First-principles data

compound & space group & case & functional & remark & result \\
\hline
cesium calcium fluoride Cs2CaF4 & I4/mmm & - & DFT-PBEsol & - & calculated smallest direct gap 6.359 eV \\
CaBiO3 & P21/c & (010) surface, 9.0 Å film & DFT-HSE06 & - & calculated smallest direct gap 2.293 eV \\
Bi3SbS6 & - & (110)-oriented film, film thickness ~8 Å, plane indexed on the ordered lattice, O replacing the outermost S atoms & HSEsol & - & electron affinity 3.68 eV \\
ordered Mg2Si0.25Sn0.75 & - & (111)-oriented film, roughly 12 Å in thickness, outermost Mg sites occupied by Zn & HLE16 & doubtful & work function 5.08 eV \\